gaseous ZnCl2(OMe2), name: dichloro(dimethyl ether)zinc by ωB97M-V//ωB97X-D3(BJ) => energy of the optimised cation relative to the vertically ionised molecule -0.72 eV
4H-SiC [P63mc], F on C's site next to a vacancy of Si, 4H polytype, charge 0, spin 1/2, on the hexagonal site of C and the quasi-cubic site of Si, about C1 symmetry, nucleus: Si with 4 C at 1.83 to 1.90 Å, 1.83 Å from the atom with the most spin, the 2nd highest in isotropic coupling's size of 3 such by HSE06 (remark: the isotropic part lacks core polarization) => ²⁹Si principal hyperfine coupling constant (smallest in magnitude) 28.5 MHz, intermediate-magnitude principal value of the ²⁹Si hyperfine tensor 28.9 MHz, ²⁹Si HF tensor principal value Aii (largest in magnitude) 30.2 MHz
one H sitting in an O vacancy of amorphous In-Zn oxide having In:Zn = 1:1 by HSE06 (relaxed in HSE06) (remark: a learned potential made the glass; not checked against measurements; only 9 of 21 sites gave a value; in r2SCAN it would probably ionise first at some sites) => standard deviation of the minimum single-jump activation energy across sites (H hopping among metals, charge +1) 0.50 eV
free pair of neutral nickel and tungsten atoms, lowest electronic state found, the interaction energy over the bare nuclei's repulsion by scalar-relativistic r2SCAN (remark: not checked against measurements; lacks spin-orbit coupling, which matters here) => screening function at an interatomic distance of 1.6 Å 0.000207, screening function at an interatomic distance of 1.8 Å -2.56e-05, screening function at an interatomic distance of 2 Å -0.000120